Pd2CaO4(2 1 1) surface in I4_1/a, tetragonal by r²SCAN -> surface energy 1.14 J/m²
Zn3O9S2(0 0 1) surface in P2_1/m, monoclinic by r²SCAN -> surface energy 0.58 J/m²
Al2Sc6N(1 0 0) surface in Fm-3m, cubic by r²SCAN -> surface energy 1.35 J/m²
B2 PdMg(2 2 1) surface by r²SCAN -> surface energy 1.37 J/m²
Sc5Ge3 in P63/mcm, (10-10) surface by r²SCAN -> surface energy 1.59 J/m²
Hf2NbIn in P4/mmm, (001) surface by r²SCAN -> surface energy 1.53 J/m²
Cs3SCl in Pnma, (102) surface by r²SCAN -> surface energy 0.17 J/m²
TiPbO3(0001) surface in R-3, rhombohedral by r2SCAN+rVV10 -> surface energy 0.15 J/m²
Cu2TeSe3 in Cc, (010) surface by r²SCAN -> surface energy 0.19 J/m²
beta-Gd2B4O9(0 1 0) surface by r²SCAN -> surface energy 0.93 J/m²
FeSc3(0 4 1) surface in Cmcm, orthorhombic by r²SCAN -> surface energy 1.23 J/m²
Pt6Si5 in P21/m, (115) surface by r²SCAN -> surface energy 1.63 J/m²
Au2Pt2Mg7(0 1 3) surface in Imm2, orthorhombic by r²SCAN -> surface energy 1.04 J/m²
SrGeTeO6(10-11) surface in P312, trigonal by PBEsol (remark: may be polar) -> surface energy 0.97 J/m²
Ru2Ni5(3 1 -2) surface in C2/c, monoclinic by r²SCAN -> surface energy 2.31 J/m²
Cd4OSe3(3 3 1) surface in P-43m, cubic by r²SCAN -> surface energy 0.45 J/m²
chalcopyrite MgSiP2(1 0 3) surface by r²SCAN -> surface energy 1.03 J/m²
Sn4Li3Se8(01-12) surface in R-3m, rhombohedral by r2SCAN+rVV10 -> surface energy 0.43 J/m²
ordered Mg0.75Cd0.25S(1 1 0) surface in P-43m, cubic by r2SCAN+rVV10 -> surface energy 0.73 J/m²
MAB phase Mn2AlB2 in Cmmm, (061) surface by r²SCAN -> surface energy 1.95 J/m²
Nb7Mo2 in Immm, (031) surface by r²SCAN -> surface energy 2.41 J/m²
Ti5CaSr2Ba2O15(0 1 1) surface in Amm2, orthorhombic by r²SCAN -> surface energy 1.19 J/m²
InAsTe3(10-17) surface in R3m, rhombohedral by r2SCAN+rVV10 -> surface energy 0.35 J/m²
SrCaMnP2O8(0 1 -1) surface in P-1, triclinic by r2SCAN+U -> surface energy 0.45 J/m²